Calculated properties

According to r²SCAN+rVV10 with HSE06 band edges, Fm-3m MgO(100) on I-42d AgGaTe2(101) has a valence offset (film less substrate) of -1.64 eV and a conduction offset (film less substrate) of 3.99 eV.
At the r²SCAN with HSE06 band edges level, YSi on AlP(001) (remark: this method failed a lab check: a barrier's change between two contacts on one III–V crystal; this method failed a lab check: a barrier's change between two nitrides or other such compounds on Si or Ge) shows an electron barrier of 0.29 eV and a hole barrier of 1.97 eV.
According to r²SCAN+rVV10 with HSE06 band edges, Fm-3m LaP(100) on P42/mnm MgF2(100) has a valence offset (film less substrate) of 7.24 eV and a conduction offset (film less substrate) of -2.32 eV.
At the r²SCAN+rVV10 with HSE06 band edges level, the Co(0001) [P6_3/mmc]/NaO(10-10) [P-62m] contact (remark: this method failed a lab check: a barrier's change between two metals on one substrate) shows an electron barrier of 0.63 eV and a hole barrier of 3.35 eV.
According to r²SCAN+rVV10, CsPbBr3(100) [Pm-3m] with a Ca(100) [Fm-3m] overlayer (remark: this method failed a lab check: work of separation) has a work of separation of 2.48 J/m².
At the r²SCAN+rVV10 level, WC(10-10) [P-6m2] with a BeO(11-20) [P6_3mc] overlayer (remark: this method missed its lab check) shows a static permittivity of the film along the normal of 6.70.
According to DFT (r2SCAN), MgIn on AlN(000-1) has an interface energy of 1.72 J/m².
According to r²SCAN with HSE06 band edges, TiAl on GaSb(110) (remark: this method failed a lab check: a barrier's change between two contacts on one III–V crystal; this method failed a lab check: a barrier's change between two nitrides or other such compounds on Si or Ge) has an electron barrier of 0.32 eV and a hole barrier of 0.22 eV.
At the DFT (r2SCAN) level, an a-SiO2/largely crystalline HfO2 stack with a dipole layer of 50% Ce/50% Gd oxide, 10.9×10¹⁴ cations cm⁻² (remark: a learned potential made the glass; this method failed its lab check) shows a threshold shift of -0.702 V, an added thickness of 4.206 Å and an energy per cation from its crystalline oxide of 0.173 eV.
At the HSE06 with spin–orbit coupling level, GaN/In0.25Al0.375Ga0.375N on a (0001) GaN substrate (remark: this method failed a lab check: barrier for holes) shows a hole barrier from the first layer into the second of -0.045 eV.
According to hybrid DFT (HSE06), the SiGe(110) [F-43m]/Ge(110) [Fd-3m] interface, coincidence cell 2 (remark: this method missed its lab check) has a valence offset (film less substrate) of -0.37 eV and a conduction offset (film less substrate) of -0.06 eV.
According to r²SCAN+rVV10, Ge(001) with an epitaxial SrZrO3 overlayer, with 6 added O atoms (remark: not checked against measurements) has an electronic permittivity of the film along the normal of 4.37.